{"compound": "monoclinic MoTe2(001)/cubic Au(111)", "method": "r2SCAN+rVV10", "work of interfacial separation [J/m2]": 0.866, "minimum distance across the interface d_min [angstrom]": 2.66, "work function difference (film minus the substrate) [eV]": -0.512}
{"compound": "Pm-3m CsBr(110) on P63/mmc MoTe2(0001), fit 2", "method": "r2SCAN+rVV10", "work of interfacial separation [J/m2]": 0.265, "minimum distance across the interface d_min [angstrom]": 3.91, "interface dipole Δ [eV]": -0.402}
{"compound": "Cu on Si(110)", "method": "r2SCAN with HSE06 band edges", "Schottky barrier Φ_n [eV]": 0.441, "Schottky barrier Φ_p [eV]": 0.678, "experiment": "Cu on Si: Schottky barrier for electrons = 0.71 eV, Schottky barrier for holes = 0.46 eV (p-type, etched surface)"}
{"compound": "Pnna SnWO4(010) on P21 HfZrO4(102) [ferroelectric hafnia (210)], fit 2", "method": "r2SCAN+rVV10", "work of interfacial separation [J/m2]": 0.860, "minimum distance across the interface d_min [angstrom]": 2.09, "interface dipole Δ [eV]": -0.277}
{"compound": "rhombohedral Al4C3(0001) on a cubic Cu2O(111) substrate", "method": "r2SCAN+rVV10 with HSE06 band edges", "valence band offset ΔE_v (positive if lower in the substrate) [eV]": -0.424, "conduction band offset ΔE_c (positive if lower in the substrate) [eV]": -0.233}
{"compound": "hexagonal VP(10-10) contact to hexagonal CdS(11-20)", "method": "r2SCAN+rVV10 with HSE06 band edges", "remark": "this method failed a lab check: a barrier's change between two metals on one substrate", "Schottky barrier Φ_n [eV]": 0.534, "Schottky barrier Φ_p [eV]": 1.66}
{"compound": "W(110) on ZrO2(101) (tetragonal zirconia structure)", "method": "r2SCAN+rVV10 with HSE06 band edges", "Schottky barrier Φ_n [eV]": 1.67}
{"compound": "tetragonal LaOBr(001)/cubic PtAs2(100)", "method": "r2SCAN+rVV10", "work of interfacial separation [J/m2]": 0.643, "minimum distance across the interface d_min [angstrom]": 2.73, "interface dipole Δ [eV]": -0.390}
{"compound": "cubic Au(100) contact to cubic KMgH3(100)", "method": "r2SCAN+rVV10 with HSE06 band edges", "remark": "this method failed a lab check: a barrier's change between two metals on one substrate", "Schottky barrier Φ_n [eV]": 1.10, "Schottky barrier Φ_p [eV]": 2.51}
{"compound": "Fm-3m Pd(110) on Pmc21 InGaN2(100) [wurtzite (11-20)]", "method": "r2SCAN+rVV10 with HSE06 band edges", "remark": "this method failed a lab check: a barrier's change between two metals on one substrate", "Schottky barrier Φ_n [eV]": 0.459, "Schottky barrier Φ_p [eV]": 1.14}
{"compound": "Ta(100) contact to GeS monolayer", "method": "r2SCAN+rVV10 with HSE06 band edges", "remark": "the sheet didn't stay whole; this method failed a lab check: a barrier's change between two contacts, against spectra", "Schottky barrier Φ_n [eV]": 0.823, "Schottky barrier Φ_p [eV]": 1.58}
{"compound": "cubic TmTl(110)/cubic CoSi2(110)", "method": "r2SCAN+rVV10", "work of interfacial separation [J/m2]": 3.06, "minimum distance across the interface d_min [angstrom]": 2.82, "work function difference (film minus the substrate) [eV]": -1.18}